Relaxed structures from a DFT study of Pt on Ga's site in GaP (F-43m)

They can include metastable forms, forms that only their symmetry keeps from distorting, and reference structures, such as a clean host or a free molecule. Many lattices were held, and may come from another functional. Learned potentials proposed many of the starting structures, and made any amorphous part.

A supercell with the defect (107 Ga, 108 P and 1 Pt atoms, charge -3), relaxed in r2SCAN:
216
Lattice="0 0 16.3558 0 16.3559 0 -16.3559 0 0" pbc="T T T"
Ga -10.932 0 -0.001
Ga -5.425 0 0.002
Ga -8.178 2.721 0
Ga 0.002 5.424 -0.001
Ga -10.9 5.456 0.008
Ga -13.635 8.179 -0.001
Ga -2.721 8.177 0
Ga -5.456 10.901 0.009
Ga -0.001 10.931 -0.001
Ga -8.179 13.635 0
Pt -16.354 16.353 0.002
Ga -13.663 2.693 0.063
Ga -2.69 13.663 0.065
P -15.026 1.333 1.328
P -1.33 15.028 1.329
P -9.548 1.363 1.362
P -4.061 1.357 1.359
P -12.251 4.107 1.365
P -6.811 4.087 1.363
P -1.355 4.061 1.358
P -14.993 6.81 1.361
P -9.534 6.823 1.365
P -4.087 6.81 1.363
P -12.27 9.547 1.361
P -6.822 9.534 1.365
P -1.363 9.547 1.362
P -15.001 12.296 1.355
P -9.547 12.27 1.362
P -4.106 12.252 1.365
P -12.297 15 1.356
P -6.811 14.994 1.363
Ga -8.18 0.001 2.721
Ga -13.667 0.064 2.688
Ga -16.291 2.691 2.695
Ga -10.911 2.731 2.731
Ga -5.431 2.707 2.707
Ga -13.625 5.448 2.729
Ga -8.175 5.448 2.723
Ga -2.707 5.428 2.707
Ga -10.908 8.183 2.723
Ga -5.449 8.174 2.724
Ga 0 8.178 2.721
Ga -13.65 10.928 2.705
Ga -8.182 10.909 2.722
Ga -2.731 10.91 2.73
Ga -5.447 13.626 2.731
Ga -10.928 13.651 2.705
Ga -0.065 13.668 2.689
Ga -2.693 16.292 2.69
P -12.254 1.365 4.103
P -6.812 1.363 4.087
P -1.359 1.357 4.06
P -14.991 4.107 4.104
P -9.536 4.092 4.091
P -4.084 4.082 4.084
P -12.265 6.822 4.091
P -6.814 6.813 4.089
P -1.364 6.811 4.086
P -14.994 9.547 4.085
P -9.543 9.544 4.088
P -4.092 9.535 4.091
P -12.274 12.274 4.082
P -6.821 12.264 4.091
P -1.366 12.253 4.102
P -15.001 15 4.059
P -9.547 14.994 4.086
P -4.106 14.991 4.104
Ga -0.002 -0.001 5.424
Ga -13.626 2.731 5.445
Ga -8.175 2.724 5.449
Ga -2.707 2.706 5.43
Ga -5.445 5.444 5.445
Ga -13.634 8.183 5.447
Ga -8.178 8.178 5.449
Ga -2.724 8.175 5.449
Ga -10.912 10.913 5.443
Ga -8.182 13.633 5.448
Ga -2.731 13.625 5.445
Ga -13.65 13.651 5.428
Ga -10.902 0.012 5.454
Ga -16.348 5.456 5.455
Ga -10.905 5.452 5.45
Ga -5.451 10.905 5.451
Ga -0.012 10.902 5.454
Ga -5.456 16.347 5.456
P -14.995 1.363 6.808
P -9.535 1.365 6.821
P -4.087 1.362 6.812
P -12.265 4.092 6.82
P -6.813 4.089 6.814
P -1.363 4.086 6.811
P -14.991 6.823 6.821
P -9.541 6.816 6.815
P -4.089 6.812 6.813
P -12.267 9.544 6.812
P -6.816 9.54 6.816
P -1.365 9.535 6.821
P -14.994 12.27 6.809
P -9.543 12.267 6.813
P -4.092 12.264 6.82
P -12.27 14.994 6.809
P -6.822 14.991 6.822
P -1.363 14.993 6.809
Ga -13.635 0.001 8.177
Ga -8.178 0.003 8.178
Ga -2.721 0 8.179
Ga -10.908 2.725 8.181
Ga -5.448 2.723 8.176
Ga 0 2.721 8.178
Ga -13.632 5.449 8.18
Ga -2.724 5.447 8.176
Ga -8.178 5.45 8.178
Ga -10.907 8.179 8.177
Ga -5.449 8.177 8.178
Ga -0.002 8.178 8.178
Ga -13.633 10.909 8.173
Ga -8.178 10.907 8.178
Ga -2.724 10.907 8.181
Ga -10.908 13.634 8.174
Ga -5.448 13.632 8.182
Ga 0 13.635 8.177
P -12.269 1.363 9.545
P -6.82 1.364 9.536
P -1.361 1.362 9.547
P -14.993 4.087 9.545
P -9.542 4.089 9.543
P -4.09 4.09 9.538
P -12.266 6.814 9.542
P -6.815 6.815 9.541
P -1.365 6.82 9.535
P -14.991 9.535 9.533
P -9.54 9.54 9.54
P -4.089 9.543 9.543
P -12.264 12.265 9.534
P -6.813 12.267 9.543
P -1.363 12.27 9.544
P -14.993 14.994 9.545
P -9.533 14.991 9.534
P -4.087 14.993 9.546
Ga -5.453 0.01 10.903
Ga 0.001 0 10.932
Ga -13.649 2.707 10.926
Ga -8.179 2.724 10.908
Ga -2.727 2.729 10.913
Ga -10.91 5.446 10.91
Ga -5.45 5.45 10.906
Ga -0.01 5.454 10.901
Ga -13.632 8.176 10.906
Ga -8.177 8.178 10.906
Ga -2.723 8.181 10.908
Ga -16.347 10.901 10.9
Ga -10.905 10.905 10.904
Ga -5.444 10.912 10.912
Ga -13.625 13.626 10.908
Ga -8.174 13.633 10.908
Ga -2.706 13.65 10.927
Ga -10.899 16.348 10.9
P -14.99 12.252 12.249
P -12.251 14.992 12.249
P -14.998 1.357 12.296
P -9.543 1.363 12.269
P -4.099 1.362 12.256
P -12.271 4.084 12.272
P -6.817 4.09 12.266
P -1.36 4.102 12.255
P -14.993 6.811 12.268
P -9.541 6.813 12.266
P -4.089 6.818 12.266
P -12.264 9.536 12.264
P -6.812 9.543 12.267
P -1.363 9.545 12.269
P -9.536 12.265 12.264
P -4.083 12.273 12.273
P -6.81 14.993 12.27
P -1.356 14.998 12.295
Ga -8.177 -0.001 13.636
Ga -10.925 2.706 13.648
Ga -5.442 2.728 13.628
Ga -13.648 5.43 13.647
Ga -8.179 5.448 13.632
Ga -2.728 5.443 13.627
Ga -10.907 8.175 13.631
Ga -5.447 8.18 13.632
Ga 0 8.178 13.634
Ga -13.625 10.911 13.625
Ga -8.175 10.908 13.632
Ga -2.707 10.926 13.649
Ga -10.911 13.626 13.625
Ga -2.686 0.062 13.671
Ga -0.063 2.687 13.668
Ga -5.429 13.65 13.651
Ga -16.293 13.662 13.664
Ga -13.664 16.291 13.663
P -1.323 1.324 15.035
P -12.295 1.358 14.998
P -6.808 1.362 14.995
P -14.996 4.061 14.997
P -9.544 4.087 14.992
P -4.101 4.101 14.995
P -12.269 6.812 14.992
P -6.82 6.821 14.991
P -1.361 6.809 14.994
P -14.994 9.547 14.992
P -9.535 9.535 14.99
P -4.086 9.545 14.993
P -12.254 12.254 14.99
P -6.812 12.27 14.993
P -1.358 12.295 14.998
P -15.028 15.027 15.023
P -9.547 14.994 14.993
P -4.06 14.998 15.001
Ga -2.688 2.688 16.295
Ga -5.454 5.454 16.346
Ga -10.902 10.902 16.343
Ga -13.669 13.668 16.292
Ga -8.178 8.178 16.353
